| formula | space group | system | functional | result |
|---|---|---|---|---|
| tetragonal ZnSnBi2 | I-42d | +1.5% uniaxial strain along [001], other dimensions held | r²SCAN | average nearest-neighbor distance 2.792 Å; minimum first-shell coordination distance d_min of Zn 2.741 Å; maximum distance from Zn to its first-shell neighbors 2.741 Å |
| orthorhombic Ga3PAs2 | Imm2 | on the lattice of In3PAs2 | r²SCAN | average nearest-neighbor distance 2.580 Å; Ga-site bond length averaged over the 4 nearest neighbours 2.616 Å |
| trigonal ZrPt2S2Se4 | P3m1 | +4.5% shear strain between [11-20] and [1-100] | r2SCAN+D3(BJ) | average nearest-neighbor distance 2.502 Å; minimum first-shell coordination distance d_min of S 2.409 Å; maximum distance from S to its first-shell neighbors 2.573 Å |
| orthorhombic Mg3Y6Cu2Ni | Cmmm | +1% biaxial strain in the (010) plane, other dimensions held | r²SCAN | average nearest-neighbor distance 3.060 Å; minimum first-shell coordination distance d_min of Ni 2.928 Å; maximum distance from Ni to its first-shell neighbors 2.973 Å |